Computed values

r2SCAN on HSE06 geometries run on ordered Hf0.5Zr0.5O2 (space group Pc), Mg_Hf-C_O pair, polar orthorhombic phase, Hf and Zr in alternate (001) planes, charge -1, spin 1/2, on the O site with 2 Hf and 1 Zr at a mean 2.11 Å, about C1 symmetry, nucleus: Zr with 7 O at 2.02 to 2.28 Å and 1 C at 2.54 Å, 2.54 Å from the atom with the most spin (remark: the isotropic part is numerically unsure by about 3 MHz; the isotropic part lacks core polarization; in a test radical the isotropic part was over 25% off the all-electron value) finished: a_iso(⁹¹Zr) = 8.18 MHz
PBEsol on HSE06 geometries run on baddeleyite (ZrO2), N_O-N_O pair, charge -1, spin 1/2, on the O site with 4 Zr at a mean 2.21 Å and the O site with 4 Zr at a mean 2.21 Å, about Ci symmetry, nucleus: Zr with 6 O at 2.07 to 2.27 Å and 1 N at 2.27 Å, 2.27 Å from the atom with the most spin, mean of 2 alike (remark: this charge is never the stable one; the isotropic part is numerically unsure by about 3 MHz; the isotropic part lacks core polarization) finished: a_iso(⁹¹Zr) = -10.5 MHz